First-principles data

compound & symmetry & system & method & result & lab value \\
\hline
GaInO3 & R32, no. 155 & F(O) defect (next to 2 Ga), 1 in 24 & DFT (PBEsol) & lattice parameter a 5.304 Å; c 13.95 Å; average nearest-neighbor distance at the 2-coordinate dopant site 2.136 Å; ΔV_atom/V_atom 1.779 % & - \\
Au & - & - & DFT (r2SCAN) & lattice parameter a 4.146 Å; density ρ 18.36 g/cm^3; mean nearest-neighbour (NN) spacing 2.931 Å; minimum distance between any two atoms 2.931 Å & a = 4.078 Å (fcc, 298 K), density 19.3 g/cm³ (native gold) \\
LiGeTaO5 & C2/c & In substituting for Ge, 1 in 4 & DFT (PBEsol) & lattice parameter a 7.708 Å; lattice constant b 8.191 Å; c 7.607 Å; average nearest-neighbor distance at the 4-coordinate dopant site 2.026 Å; ΔV_atom/V_atom 2.594 % & - \\
W2S3Se & Pmm2, no. 25 & P(Se) defect, 1 in 4 & PBE+D3(BJ) & lattice parameter a 3.188 Å; lattice constant b 12.12 Å; c 5.519 Å; average nearest-neighbor distance at the 3-coordinate dopant site 2.407 Å; ΔV_atom/V_atom -1.500 % & - \\
monoclinic HfO2 & P2_1/c, no. 14 & N(O) defect (4-fold site), 1 in 16 & DFT (r2SCAN) & lattice parameter a 5.082 Å; lattice constant b 5.184 Å; c 5.301 Å; average nearest-neighbor distance at the 4-coordinate dopant site 2.229 Å; ΔV_atom/V_atom 0.956 % & - \\
CuPt-ordered AlGaAs2 & R3m, no. 160 & Ge(As) defect (next to 3 Al and 1 Ga), 1 in 14 & DFT (PBE) & lattice parameter a 4.065 Å; c 20.03 Å; average nearest-neighbor distance at the 4-coordinate dopant site 2.468 Å; ΔV_atom/V_atom 0.415 % & - \\
TaSe2 & - & freestanding sheet & DFT (PBE) & lattice parameter a 3.472 Å; vertical height h between the lowest and highest atoms 3.354 Å & - \\
Sb4SeS5 & P2_1/m, no. 11 & As(Se) defect, 1 in 4 & DFT (PBEsol) & lattice parameter a 10.84 Å; lattice constant b 3.846 Å; c 11.51 Å; average nearest-neighbor distance at the 3-coordinate dopant site 2.697 Å; ΔV_atom/V_atom -0.425 % & - \\
ZnHg3MgTe5 & Imm2, no. 44 & - & DFT (PBEsol) & lattice parameter a 4.543 Å; lattice constant b 4.544 Å; c 31.92 Å & - \\
TiZr2HfO8 & P-42m, no. 111 & - & DFT (PBEsol) & lattice parameter a 5.046 Å; c 5.034 Å & - \\
HfTiSi2 & Pmc21 & - & DFT (PBEsol) & lattice parameter a 3.697 Å; lattice constant b 5.107 Å; c 6.683 Å; density ρ 7.438 g/cm^3; mean nearest-neighbour (NN) spacing 2.521 Å; minimum distance between any two atoms 2.420 Å & - \\
AlB4N5 & R3m, no. 160 & - & DFT (PBE) & lattice parameter a 2.681 Å; c 33.03 Å & - \\
NiCo2Si6 & P-3m1, no. 164 & - & DFT (PBE) & lattice parameter a 3.802 Å; c 9.359 Å; density ρ 4.891 g/cm^3; mean nearest-neighbour (NN) spacing 2.310 Å; minimum distance between any two atoms 2.292 Å & - \\
In2Zn3S6 & P3m1, no. 156 & Cu(Zn) defect (site 3 of 3), 1 in 9 & r2SCAN+D3(BJ) & lattice parameter a 3.826 Å; c 18.36 Å; average nearest-neighbor distance at the 4-coordinate dopant site 2.295 Å; ΔV_atom/V_atom -0.373 % & - \\
Mg3AsSb & Pm, no. 6 & In(Mg) defect (10-fold site), 1 in 18 & DFT (PBE) & lattice parameter a 4.452 Å; lattice constant b 4.657 Å; c 6.609 Å; average nearest-neighbor distance at the 10-coordinate dopant site 3.106 Å; ΔV_atom/V_atom 1.599 % & - \\
SbRhS4 & - & Bi(S) defect (next to 3 Rh) in a sheet, 12.5% Bi & DFT (PBEsol) & lattice parameter a 3.580 Å; lattice constant b 12.73 Å; vertical height h between the lowest and highest atoms 3.437 Å; average nearest-neighbor distance at the 3-coordinate dopant site 2.806 Å; ΔA_atom/A_atom 3.185 % & - \\